Pb$_{3}$Si$_{5}$ (space group Pmm2) (+1% isotropic strain within the (001) plane) was studied in PET-OMat-S (machine-learned potential), where its energy relative to the unstrained cell equals 0.710 meV/atom and its mean in-plane stress, positive in tension equals 0.431 GPa. Within PET-OMat-S (machine-learned potential), Mn$_{3}$Fe$_{8}$Co (space group R32) (under uniaxial strain of -1.5% in the [1$\bar{1}$00] direction) is found to have an energy relative to the unstrained cell of 2.607 meV/atom and a uniaxial stress, positive in tension of -5.524 GPa. Within PET-OMat-S (machine-learned potential), ordered Sn$_{0.5}$Ge$_{1.5}$SiN$_{4}$ (space group Pm) (+0.5% isotropic strain within the (001) plane) is found to have an energy relative to the unstrained cell of 0.497 meV/atom and a mean in-plane stress, positive in tension of 1.289 GPa. Ga$_{2}$AlPAs$_{2}$ (space group I$\bar{4}$m2) (under uniaxial strain of +0.75% in the [100] direction) was studied in DFT (PBEsol), where its energy relative to the unstrained cell equals 0.408 meV/atom and its uniaxial stress, positive in tension equals 0.864 GPa. Ruddlesden–Popper Ba$_{3}$Zr$_{2}$O$_{7}$ (+1.5% [110]/[001] shear strain) was studied in PET-OMAD-S (machine-learned potential), where its energy relative to the unstrained cell equals 0.616 meV/atom and its shear stress equals 0.830 GPa. Ba$_{2}$TiSnO$_{6}$ (space group Fm$\bar{3}$m) (+2.25% isotropic strain within the (110) plane) was studied in rigid-ion Morse (force field), where its energy relative to the unstrained cell equals 13.12 meV/atom and its mean in-plane stress, positive in tension equals 6.730 GPa. Within DFT (PBE), zinc-blende GaSb (space group F-43m) (-0.75% biaxial strain in the (110) plane) is found to have an energy relative to the unstrained cell of 1.139 meV/atom and a mean in-plane stress, positive in tension of -0.747 GPa. NaSrP (space group P-62m) (+0.5% biaxial strain in the (0001) plane) was studied in PET-MAD-S 1.6 (machine-learned potential), where its energy relative to the unstrained cell equals 0.327 meV/atom and its mean in-plane stress, positive in tension equals 0.411 GPa. Within SevenNet-l3i5 (machine-learned potential), Zr$_{3}$Ge$_{3}$N$_{8}$ (space group R3) (+0.8% isotropic strain within the (0001) plane) (remark: doubtful: it relaxed to a cell whose proportions differ from the given one's by over 8%) is found to have an energy relative to the unstrained cell of 1.209 meV/atom and a mean in-plane stress, positive in tension of 1.837 GPa. antifluorite dilithium sulfide (+2% isotropic strain within the (001) plane) was studied in CHGNet 0.3.0+D3(BJ) (machine-learned potential), where its energy relative to the unstrained cell equals 2.281 meV/atom and its mean in-plane stress, positive in tension equals 1.382 GPa. Within PET-OMAD-S+D3(BJ) (machine-learned potential), InAl3O6 (space group R32) (+1% biaxial strain in the (0001) plane) is found to have an energy relative to the unstrained cell of 2.907 meV/atom and a mean in-plane stress, positive in tension of 4.803 GPa. ordered Ge$_{0.75}$Sn$_{0.25}$ (space group P$\bar{4}$m2) (-1% isotropic strain within the (100) plane) was studied in GFN1-xTB (tight binding), where its energy relative to the unstrained cell equals 1.740 meV/atom and its mean in-plane stress, positive in tension equals -0.982 GPa. Within PET-OMAD-S (machine-learned potential), Cr3Si-type Nb$_{3}$Pt (-3% isotropic strain within the (111) plane) is found to have an energy relative to the unstrained cell of 25.30 meV/atom and a mean in-plane stress, positive in tension of -8.262 GPa. Within BLYP, O3-lithium cobaltate (-1.5% equibiaxial strain in (11$\bar{2}$0), other strain components zero) is found to have an energy relative to the unstrained cell of 3.963 meV/atom and a mean in-plane stress, positive in tension of -5.150 GPa. Within PET-MAD-S 1.6 (machine-learned potential), AlNi (space group R$\bar{3}$m) (+3% isotropic strain within the (0001) plane) is found to have an energy relative to the unstrained cell of 14.81 meV/atom and a mean in-plane stress, positive in tension of 5.990 GPa. Within r2SCAN+rVV10, 1T-titanium disulphide (space group P$\bar{3}$m1) (+1% isotropic strain within the (0001) plane) is found to have an energy relative to the unstrained cell of 1.834 meV/atom and a mean in-plane stress, positive in tension of 1.778 GPa. Within GFN1-xTB (tight binding), B31 nickel monosilicide (under uniaxial strain of -1% in the [010] direction) (remark: doubtful: it relaxed to a cell whose proportions differ from the given one's by over 8%) is found to have an energy relative to the unstrained cell of 0.055 meV/atom and a uniaxial stress, positive in tension of -0.430 GPa. Within SCAN, ordered K$_{0.5}$Li$_{0.5}$NbO$_{3}$ (space group R3m) (-0.8% isotropic strain within the (0001) plane) is found to have an energy relative to the unstrained cell of 1.135 meV/atom and a mean in-plane stress, positive in tension of -1.039 GPa. Within DFT (r2SCAN), cubic rubidium fluosilicate (under uniaxial strain of -0.5% in the [001] direction) is found to have an energy relative to the unstrained cell of 0.034 meV/atom and a uniaxial stress, positive in tension of -0.118 GPa. ordered W$_{0.5}$Mo$_{0.5}$S$_{2}$ (space group P$\bar{6}$m2) (+0.5% isotropic strain within the (0001) plane) was studied in DFT-LDA (remark: doubtful: it includes the strain energy of another functional's geometry), where its energy relative to the unstrained cell equals 3.441 meV/atom. NbWMo$_{2}$S$_{8}$ (space group Imm2) (+1.5% isotropic strain within the (010) plane) was studied in PBE+D3(BJ), where its energy relative to the unstrained cell equals 6.248 meV/atom and its mean in-plane stress, positive in tension equals 3.916 GPa. Within DFT-LDA, CaPbPt$_{3}$O$_{8}$ (space group R3m) (ε = +3% along [11$\bar{2}$0], all other strain components zero) (remark: doubtful) is found to have an energy relative to the unstrained cell of 8.402 meV/atom. Within PET-OMAD-S+D3(BJ) (machine-learned potential), ordered Ge$_{0.5}$Si$_{0.5}$O$_{2}$ (space group Cmmm) (under uniaxial strain of -1.2% in the [001] direction) is found to have an energy relative to the unstrained cell of 1.942 meV/atom and a uniaxial stress, positive in tension of -6.196 GPa. Within MACE-MPA-0+D3(BJ) (machine-learned potential), CdZnS2 (space group P63mc) (-2% biaxial strain in the (10-10) plane) is found to have an energy relative to the unstrained cell of 5.692 meV/atom and a mean in-plane stress, positive in tension of -2.032 GPa.